Simulation summary

We ran DFT (r2SCAN) on the Hf4C3As(10-11) surface (#194) and found that its surface energy is 2.27 J/m².
We ran DFT (r2SCAN) on Ti2Ni3Rh3 (#47) and found that its largest atomic moment is 0.58 μB, its magnetisation is 0.21 T, its size of the spin polarisation at Fermi level is 24 % and its lead of parallel spins over the best other order is 30 meV per magnetic atom.
When BiMoO4 (#2) is calculated with DFT (r2SCAN), the bulk modulus is 77 GPa.
When iseite (Mn2Mo3O8) is calculated with DFT (r2SCAN) (remark: without LO-TO splitting), the highest zone-center phonon frequency is 803 cm⁻¹.
When IrAg8Ge8Si7P24 (Cm) is calculated with DFT (r2SCAN), the volume is 20.1 Å³ per atom.
When the Zr8C2N3(310) surface (#12) is calculated with DFT (r2SCAN), the surface energy is 2.18 J/m².
When CsNi(SCN)3 (#14) is calculated with r²SCAN+rVV10, the bulk modulus is 20 GPa.
When the Mg3HfRh4(113) surface (#123) is calculated with DFT (r2SCAN), the work function is 3.99 eV.
We ran r²SCAN+rVV10 on CoGa15Si8Te8 (#5) and found that its largest atomic moment is 1.65 μB, its magnetisation is 0.00 T and its lead of parallel spins over the best other order is -19 meV per magnetic atom.
When sulfuryl azide fluoride (N3SO2F) (#9) is calculated with r²SCAN+rVV10, the formation energy is -0.50 eV per atom.
When MgHgSi2P4 (I-4) is calculated with hybrid DFT (HSE06), the net magnetic moment is 0.00 μB per atom.
When Hg2ZnTe3 (#9) is calculated with r²SCAN+rVV10, the share of the equilibrium shape on its main form of face is 33 % and the sphericity of the equilibrium shape is 0.90.
When Sr16RuSi7O32 (#1) is calculated with r²SCAN0, the volume is 13.9 Å³ per atom.
We ran r²SCAN+rVV10 on TlTb4Se3 (I4/mmm) (remark: 4f moments left out) and found that its net magnetic moment is 0.00 μB per atom.
When ErBiO3 (#73) is calculated with r²SCAN+rVV10, the formation energy is -2.60 eV per atom.
When HgZnS2 (#160) is calculated with DFT (r2SCAN), the density is 6.06 g/cm³, the energy above competing phases is 53 meV/atom and the cohesive energy is 2.52 eV/atom.
When Ba3Zr2O7 (I4/mmm) is calculated with HSE06 with spin-orbit coupling where it matters, at 300 K, the density-of-states mass of the electrons in HSE06 is 1.06 mₑ.
When YPd3S4 (#223) is calculated with DFT (r2SCAN), the formation energy is -1.05 eV per atom.
When primitive tetragonal YRh4B4 is calculated with DFT (r2SCAN), the net magnetic moment is 0.00 μB per atom.
We ran RPA on RPBE's orbitals, for r²SCAN+rVV10's lowest face on indium monoarsenide (InAs) and found that its surface energy by the RPA is 0.68 J/m².
We ran DFT (r2SCAN) on gadolinium zirconate (Gd2Zr2O7) (#227) (face: (1 1 1)) and found that its surface energy of the lowest termination of (111) is 1.07 J/m².
We ran DFT (r2SCAN) on the MnPd4(310) surface (#87) and found that its surface energy is 1.73 J/m².
We ran r²SCAN+rVV10 on thulium(III) carbodiimide (Tm2(CN2)3) (#167) and found that its formation energy is -0.98 eV per atom.
When Tc3FeGa4 (P4/mmm) is calculated with DFT (r2SCAN), the volume is 13.9 Å³ per atom.
When bismuth oxyselenide (Bi2O2Se) (#139) is calculated with hybrid DFT (HSE06), the computed band gap is 1.10 eV.
When the (100) surface of NiTeO3 (Pnma) is calculated with r²SCAN+U+rVV10, the surface energy is 0.80 J/m².
When interstitial Al (Al_i) in Sr5Ga6O14 (#14) is calculated with the study of a defect (r²SCAN, against HSE06's band edges), the defect's formation energy in mid-gap, under the growth that favours it is 1.22 eV and the interstitial's formation energy in mid-gap, from its element is -1.83 eV.
In experiments on HfFe2 (Fd-3m), the saturation moment per atom is 0.973 μB (MgCu2 type). We ran DFT (r2SCAN) on C15 HfFe2 (Fd-3m) and found that its largest atomic moment is 2.45 μB, its magnetisation is 0.99 T, its size of the spin polarisation at Fermi level is 3 % and its lead of parallel spins over the best other order is 173 meV per magnetic atom.
We ran DFT (r2SCAN) on the LaMgAl4(11-23) surface (#191) and found that its work function is 3.68 eV.
When In2HfF6 (#164) is calculated with a learned potential, on slabs that it relaxed and DFT didn't, the mean surface energy of the equilibrium shape, from slabs that a learned potential relaxed and DFT didn't is 0.11 J/m², the share of the equilibrium shape on its main form of face, from slabs that a learned potential relaxed and DFT didn't is 56 %, the flatness of the equilibrium shape, from slabs that a learned potential relaxed and DFT didn't is 2.39, the elongation of the equilibrium shape, from slabs that a learned potential relaxed and DFT didn't is 1 and the sphericity of the equilibrium shape, from slabs that a learned potential relaxed and DFT didn't is 0.76.
When BaHfN2 (#129) is calculated with DFT (r2SCAN), the static dielectric constant is 27.7.
When interstitial N (N_i) in LiNbO3-type zinc tin trioxide (#161) is calculated with r²SCAN, against HSE06's band edges, the defect's donor level, below the conduction-band bottom is 1.18 eV and the defect's deepest level, from the nearer band edge is 1.43 eV.